DFT results

Crystal & Case & Theory & Remark & Result \\
\hline
W (110), bare & reaction Hf(NMe2)4 → Hf(NMe2)3* + NMe2* (Hf(NMe2)4 = tetrakis(dimethylamido)hafnium) at a full inhibitor layer of pyrrole (bound by pyrrole → C4H4N* + ½ H2; 4.7 per nm²), less one molecule per cell,, in-plane cell area 1.48 nm² & r2SCAN+rVV10 & - & TS bond length of the reacting Hf–N pair 2.96 Å; TS bond length of the reacting N–W pair 2.29 Å \\
bare Ru(0001) & reaction HfCp(NMe2)3 → Hf(C5H5)(NMe2)2* + NMe2* (HfCp(NMe2)3 = (cyclopentadienyl)tris(dimethylamido)hafnium) at a full inhibitor layer of pyridine (bound by pyridine → pyridine*; 2.5 per nm²), 1.57 nm² cell & r2SCAN+rVV10 & the inhibitors move aside, over an unknown barrier & TS bond length of the reacting Hf–N pair 2.31 Å; TS bond length of the reacting N–Ru pair 3.01 Å \\
Cu (111), bare & reaction Hf(NMe2)4 → Hf(NMe2)3* + NMe2* (Hf(NMe2)4 = tetrakis(dimethylamido)hafnium) at a full inhibitor layer of hexafluoroacetylacetone (enol) (bound by Hhfac → C5HO2F6* + ½ H2; 2.7 per nm²), less one molecule per cell,, in-plane cell area 1.48 nm² & r2SCAN+rVV10 & the inhibitors move aside, over an unknown barrier & TS bond length of the reacting Hf–N pair 3.41 Å; TS bond length of the reacting Hf–Cu pair 3.09 Å; TS bond length of the reacting N–Cu pair 3.03 Å \\
amorphous Si$_3$N$_4$ with surface densities of 4.3 NH$_2$ and 4.3 NH per nm² & reaction N-H* + HfCl4 → N-HfCl3* + HCl at a full inhibitor layer of 1,2,4-triazole (bound by triazole + NH2* → C2H2N3* + NH3; 3.4 per nm²), in-plane cell area 1.16 nm² & r2SCAN+rVV10 & one patch of a glass that a learned potential made; the slab has a lower form & TS bond length of the reacting Hf–N pair 2.11 Å; TS bond length of the reacting N–H pair 1.74 Å; TS bond length of the reacting Hf–Cl pair 3.26 Å; TS bond length of the reacting H–Cl pair 1.35 Å \\